At the r2SCAN level, SmTiO2N in Pc, No. 7 (remark: 4f moments left out) shows a magnetic moment of 0.0 μB/atom.

At the r²SCAN+U level, Cu2Ti5O11 in P-1, No. 2 shows a magnetic moment of 0.0 μB/atom.

According to r²SCAN+U+rVV10, Hg2P2Se6 in C2/c, No. 15 has a magnetic moment of 0.0 μB/atom.

At the r2SCAN level, TmZrGa4 in Imm2, No. 44 (remark: 4f moments left out) shows a magnetic moment of 0.0 μB/atom.

According to r2SCAN, Zr3Co in Pnma, No. 62 has a magnetic moment of 0.0 μB/atom.

At the r2SCAN level, Ga5(As4O13)(AsO4)3 in P3, No. 143 shows a magnetic moment of 0.0 μB/atom.

According to r²SCAN+rVV10, Sc4Si3Te in Cmcm, No. 63 has a magnetic moment of 0.0 μB/atom.

According to r2SCAN, HfTiO4 in C2, No. 5 has a magnetic moment of 0.0 μB/atom.

According to r²SCAN+rVV10, GaZrSe3 in P-3m1, No. 164 has a magnetic moment of 0.0 μB/atom.

According to r2SCAN, RbTl3Ca8CoTa10NbO39 in P1 has a magnetic moment of 0.0 μB/atom.

At the r2SCAN level, Ti21WMo6N30 in P-31m, No. 162 shows a magnetic moment of 0.0 μB/atom.

According to r2SCAN, Ca(BF4)2 in Pnma, No. 62 has a magnetic moment of 0.0 μB/atom.